Computed values

According to DFT-PBEsol, the (010) surface of Pd2InSb (P21/c) (9.4 Å film) (remark: doubtful: this method may have relaxed the cell to another structure than the given one) has a work function of 4.32 eV.
According to DFT-r2SCAN, a (100)-oriented CoTeO3 surface (Pnma, No. 62) (12.0 Å film) (remark: not the ground state) has a largest spin moment on one atom of 2.634 μB.